Simulation summary

compound, space group, system, method, remark, result, experiment
Ba1 Ga6, P4/mmm, -, GGA-PBEsol, -, electronic density of states near the Fermi level (within about 0.2 eV) 0.401 states/eV per atom, -
Ga1 N4 Sc2 Y1, Cmmm, -, PBEsol on HSE06 bands+SOC, doubtful, "μn (directional avg., T = 300 K) 362.0 cm²/Vs; directionally averaged electron mobility in the plane of the applied strain at T = 300 K 299.9 cm²/Vs; μe,⊥(300 K) along the strain-plane normal 486.2 cm²/Vs; directionally averaged hole mobility at 300 K 141.2 cm²/Vs; mean mobility of holes parallel to the strained plane at 300 K 155.9 cm²/Vs; p-type carrier mobility at 300 K, perpendicular to the plane of applied strain 111.7 cm²/Vs", -
As1 Nb5 P5 Ta1, Imm2, -, r²SCAN, -, calculated band-gap energy 0.00 eV, -
P2 Sc3 Se1, Immm, -, GGA-PBEsol, -, E_f -1.67 eV/atom, -
Ba2 O3 Zn1, Immm, -, r²SCAN, -, "density 6.317 g/cm³; mean nearest-neighbour (NN) spacing 2.371 Å; lattice constant a 3.459 Å; b-axis lattice constant 5.320 Å; cell parameter along the c axis 11.09 Å; ⟨dNN⟩ (Ba site, 6-fold coordination) 2.695 Å", -
ordered Ge0.8Sn0.2Se0.6Te0.4, R3m, -, HSE, -, calculated band-gap energy 0.61 eV, -
Cs2 I4 In1 Na1, P2/m, -, r²SCAN, -, atomic volume 47.9 A^3/atom, -
ZrNb2CN2, Imm2, -, PET-OMat-S (machine-learned potential), -, B0 266 GPa, -
In1 La1 S1 Se1, Pm, -, LC-ωPBE+SOC, -, atomic volume 25.0 A^3/atom, -
Br1 F1 Sn1, C2/m, -, vdW-DF, -, minimum optical phonon frequency ω_min at the Γ point (imaginary modes negative) 44.19 1/cm, -
Hg1 P2, P-3m1, -, rVV10, -, E_f 0.02 eV/atom, -
Ga1 Ge1 K1 S4, I-4, -, PBEsol+D3(BJ), -, calculated band-gap energy 2.60 eV, -
F6 Ga1 V1, R-3, -, SCAN+rVV10, -, net spin moment 0.25 μB per atom, -
Au2 Cu1 Sn1, P4/mmm, -, r²SCAN, -, resistivity–mean free path product in the basal plane 9.557 10⁻¹⁶ Ω m²; ρ0 × λ (∥ c) 8.984 10⁻¹⁶ Ω m², -
Ag1 Hg2 S1 Sc1 Se3, Cm, -, PET-OMat-S+D3(BJ) (machine-learned potential), -, atomic volume 27.2 A^3/atom, -
Ba2 Cl2 O2 Zn1, C2/m, -, GGA-PBEsol, -, G_VRH 18.35 GPa; E_Hill 47.84 GPa; ν (Hill average) 0.304; longitudinal sound velocity vl (polycrystalline) 3.729 km s⁻¹; vt (polycrystal) 1.980 km s⁻¹, -
NaLiTa2S4, P-3m1, -, SCAN, doubtful: it includes the strain energy of another functional's geometry, E_f -1.40 eV/atom, -
triiron silicide, Fm-3m, "-3.6% [110] uniaxial strain, lateral dimensions fixed", HSE, -, calculated band-gap energy 0.00 eV, "unstrained Fe3Si (Fm-3m): band gap = 0 eV (metallic, no gap)"
Gd1 Mg10 Y1, C2/m, -, GGA-PBEsol, -, B0 39 GPa, -
Cu1 Ru2 W1, P4/mmm, using the WPt2Cu cell parameters, HSE, -, electronic density of states near the Fermi level (within about 0.2 eV) 0.957 states/eV per atom, -
2H-tin disulfide, -, -, PET-MAD-S 1.6+D3(BJ) (machine-learned potential), -, atomic volume 22.9 A^3/atom, -
Al1 Mo3 V4, Fmmm, -, HISS, -, electronic density of states near the Fermi level (within about 0.2 eV) 0.437 states/eV per atom, -
ordered MoSi0.5Ge0.5, Pmmm, -, HSE, -, minimum optical phonon frequency ω_min at the Γ point (imaginary modes negative) -168.8 1/cm, -
ordered Cs0.5Rb0.5MgBi, P4mm, -, r²SCAN, -, minimum optical phonon frequency ω_min at the Γ point (imaginary modes negative) 49.51 1/cm, -
Co4 Ni1 Pd1, P2/m, -, GGA-PBEsol, -, E_f 0.05 eV/atom, -
O8 Sc1 V2 Y1, I-4, -, HSEsol, doubtful: it includes the strain energy of another functional's geometry, excess enthalpy over a mechanical mixture of I41/a ScVO4 and I41/a YVO4 12.17 meV/atom, -
Ni2 Pt1 Y3, P4/mmm, -, BEEF-vdW, -, atomic volume 20.3 A^3/atom, -
Ag2B2Te2SSe, C2, -, r²SCAN, -, hole eff. mass (directional harmonic avg.) 0.441 m_e; frequency of the highest optical mode at Γ in the computed cell 626.6 1/cm, -
C1 Ge2 Si2 Zr1, Imm2, +1.5% (100) biaxial strain, r²SCAN, -, minimum optical phonon frequency ω_min at the Γ point (imaginary modes negative) 58.13 1/cm, -
HfPt2Au, I4/mmm, -0.5% biaxial strain in the (001) plane, PET-MAD-S 1.6 (machine-learned potential), -, strain energy per atom 0.658 meV/atom; average of the two in-plane principal stresses (tension taken as positive) -1.249 GPa, -
Au2 Cd1 S3 Se1 Sn1, Cm, -, HISS, -, calculated lowest direct band-gap energy E_dir 1.724 eV; hole eff. mass (directional harmonic avg.) 0.568 m_e, -
Ti2PtCuAl2, P-6m2, -, r²SCAN, -, E_f -0.64 eV/atom, -